According to harmonic transition-state theory on optB88-vdW//rev-vdW-DF2, MoOF₄* + BH₂* → MoOF₃* + BH₂F* on Mo(110) (remark: the same calculation in rev-vdW-DF2 missed its lab check on barriers) has a log10 of the forward rate constant in s⁻¹ at 200 °C, per site at unit coverages of 3.2, a log10 of the forward rate constant in s⁻¹ at 300 °C, per site at unit coverages of 4.9, a log10 of the forward rate constant in s⁻¹ at 400 °C, per site at unit coverages of 6.1 and a common logarithm of the rate constant of the back reaction in s⁻¹ per site, at 300 °C and unit coverages of 2.4.
At the harmonic transition-state theory on optB88-vdW//rev-vdW-DF2 level, the reaction CHNH2* → CNH2* + H* on Ru(0001) (remark: the same calculation in rev-vdW-DF2 missed its lab check on barriers) shows a log10 of the rate constant of the forward reaction in s⁻¹ at 200 °C of 12.0, a log10 of the rate constant of the forward reaction in s⁻¹ at 300 °C of 12.3, a log10 of the rate constant of the forward reaction in s⁻¹ at 400 °C of 12.4 and a common logarithm of the rate constant of the back reaction in s⁻¹ per site, at 300 °C and unit coverages of 6.6.
According to harmonic transition-state theory on r²SCAN+rVV10//rev-vdW-DF2, the elementary step CHCOH* + * → CHCO* + H* on Co(0001) (remark: the same calculation in rev-vdW-DF2 missed its lab check on barriers) has a log10 of the rate constant of the forward reaction in s⁻¹ at 200 °C of 4.6, a log10 of the rate constant of the forward reaction in s⁻¹ at 300 °C of 6.1, a log10 of the rate constant of the forward reaction in s⁻¹ at 400 °C of 7.2, a common logarithm of the rate constant of the back reaction in s⁻¹ per site, at 300 °C and unit coverages of 2.3 and a log10 of the reaction probability per incident gas molecule at 300 °C of 0.0.
According to harmonic transition-state theory on optB88-vdW//rev-vdW-DF2, the reaction Hf(N(CH3)2)(Cp)* → Hf(Cp)* + N(CH3)2* on Si-terminated HfSi(210) (axes b < c < a) (remark: the same calculation in rev-vdW-DF2 missed its lab check on barriers) has a log10 of the rate constant of the forward reaction in s⁻¹ at 200 °C of -3.4, a log10 of the rate constant of the forward reaction in s⁻¹ at 300 °C of -0.5, a log10 of the rate constant of the forward reaction in s⁻¹ at 400 °C of 1.6 and a common logarithm of the rate constant of the back reaction in s⁻¹ per site, at 300 °C and unit coverages of 7.0.